Simulation summary

r²SCAN predicts that GdSi23O47F in P1, No. 1 (remark: the magnetic order is undecided) has a maximum local magnetic moment of 6.76 μB, a magnetic polarization J of 0.09 T and a min(E_non-FM) − E_FM of 0.0 meV per magnetic atom. r²SCAN gives a (10-10) slab of InNiLa3S7 in P63, No. 173 a surface formation energy of 0.62 J/m². r²SCAN+U gives WFe7Sr12O28 in P4mm, No. 99 a calculated bandgap energy of 0.00 eV. HSE06 gives V7La23BaBO48 in Pm, No. 6 an E_form of -3.30 eV/atom. r²SCAN gives Hf3ZrO8 in P1 a calculated bandgap energy of 4.65 eV. r²SCAN predicts that CoTc3 in Pmmn, No. 59 (remark: the magnetic order is undecided) has a magnetic moment of 0.35 Bohr magnetons per atom. r²SCAN predicts that Pt2OsMo3 in Pmma, No. 51 has a magnetic moment of 0.00 Bohr magnetons per atom. r²SCAN gives CaSrLi3PN4 in P21, No. 4 a modulus of rigidity (G) of 56 GPa and an elastic modulus of 134 GPa.